Calculated properties

We ran PET-MAD-S 1.6 (machine-learned potential) on Hf2ZrVN4 (space group R3m) and found that its C44 is 174.1 GPa, its Poisson's ratio from the Hill-averaged bulk and shear moduli is 0.264, its aggregate compressional wave velocity VP is 6.243 km/s, its shear sound speed (polycrystalline) is 3.537 km/s and its θD from the mean sound velocity is 526.0 K.
We ran MGGAC on As2CsRu2 (space group I4/mmm) and found that its density of electronic states g(E) within roughly 0.2 eV on either side of the Fermi level is 0.680 states/eV per atom.
We ran r2SCAN on the (110) InSnZn surface (space group F-43m) (4.6 Å film) and found that its electron work function is 4.2 eV.
We ran r2SCAN on the (100) Ge2Nb2Ta surface (space group P4/mbm) (6.8 Å film) and found that its E_surf is 2.3 J m-2.
When a neutral Mg vacancy (next to 3 S and 1 Se) in Mg2Cd2S3Se (space group Cm) (32-atom cell, from the pure elements) is calculated with PBEsol, the formation energy E_f is 5.4 eV.
When the (010) surface of PtAu5 (space group Cmmm) (6.0 Å film) is calculated with HSE03, the electron work function is 5.0 eV.
When Mg at the Sc position (Mg_Sc) in Ni2Sc (space group Fd-3m) (1 in 8) is calculated with PBEsol (remark: doubtful: the average over energy may be far from the value at the Fermi level itself, and can even change the other way), the density of electronic states g(E) within roughly 0.4 eV on either side of the Fermi level is 0.826 states/eV per atom.
When the (110) BaCu2Sr3 surface (space group C2/m) (12.5 Å film) is calculated with HSE06, the theoretical band gap is 0.0 eV.
When Cu substituting for Ga in zinc-blende GaP (space group F-43m) (1 in 27) is calculated with MS0 (remark: doubtful: the moment doesn't fit the electron count, so bands are partly filled on this k-mesh), the theoretical width of the largest electronic gap close to EF is 1.690 eV and the theoretical electronic gap between occupied and empty levels is 0.000 eV. Experiment gives GaP (F-43m) a band gap of 2.24 eV (p-type).
We ran HSE06 on Cd at the Au position (Cd_Au) in AuY3Zn2 (space group P-3m1) (1 in 6) and found that its substitution energy is 1.0 eV.
We ran vdW-DF-cx on Sn at the Sc position (Sn_Sc) in ClSSc (space group Pmmn) (1 in 8) (remark: doubtful) and found that its total magnetic moment per cell is 0.342 μ_B and its maximum local spin moment is 0.078 μ_B.
We ran HSE06 on the (010) FeMnS3 surface (space group P21/m) (11.3 Å film) and found that its magnetic moment per atom is 1.1 μB per atom.
When Sb at the Ge position (Sb_Ge) (site 1 of 4) in Ge7Si5Sn2 (space group I-4m2) (1 in 14) is calculated with LDA, the substitution energy is 0.9 eV.
We ran HSE06 on a (100) surface slab of CuSb2Yb (about 13 Å thick, with Y for the outermost Yb) and found that its theoretical band gap is 0.0 eV.
We ran r2SCAN on I at the Te position (I_Te) in Pb2Se2SnTe (space group P-3m1) (1 in 4) and found that its substitution energy is 0.2 eV.
When the (100) FeLaSn3 surface (space group I4mm) (9.3 Å film) is calculated with PBEsol, the magnetic moment per atom is 0.3 μB per atom.
When O at the C position (O_C) (site 3 of 3) in 6H-CSi (space group P63mc) (1 in 24) is calculated with DD-PBE0 (remark: doubtful: the cell, or its vacuum, may be too small for this result), the theoretical width of the largest electronic gap close to EF is 1.102 eV and the theoretical electronic gap between occupied and empty levels is 1.102 eV. When undoped CSi (6H, P63mc) is measured, the band gap is 2.9 eV (298 K).
We ran HSE06 on a (110) surface slab of Ni3Sr2 (about 9 Å thick, with Ca for the outermost Sr) and found that its electron work function is 3.1 eV.
We ran HSE03 on a neutral Ag-on-Al antisite (Ag_Al) in AgAl4Co2Ni (space group Cmmm) (32-atom cell) and found that its density of electronic states g(E) within roughly 0.4 eV on either side of the Fermi level is 0.308 states/eV per atom.
We ran HSE06 on Ga2N4ScY (space group Pmm2) and found that its length of lattice vector a is 3.392 Å, its cell parameter along the b axis is 6.813 Å, its cell length c is 4.741 Å, its mass per unit volume is 4.991 g/cm^3, its average nearest-neighbor distance ⟨dNN⟩ is 2.036 Å and its mean nearest-neighbour (NN) distance of scandium for a coordination number of 4 is 2.082 Å.
When the (100) Fr2I4Sn surface (space group I4/mmm) (6.1 Å film) is calculated with PBEsol, the E_surf is 0.1 J m-2.
When a neutral Nb monovacancy (V_Nb) (site 2 of 3) in NbO4Ti (space group Cm) (36-atom cell, from the pure elements) is calculated with HSE06 (remark: doubtful: it includes the strain energy of another functional's geometry), the formation energy E_f is 1.6 eV.
We ran HSE06 on the (11-20) LiPbYb surface (space group P-6m2) (7.3 Å film) and found that its density of electronic states g(E) within roughly 0.2 eV on either side of the Fermi level is 0.328 states/eV per atom.
When delta-Al3Ni2 is calculated with r2SCAN+rVV10, the density of electronic states g(E) within roughly 0.4 eV on either side of the Fermi level is 0.267 states/eV per atom.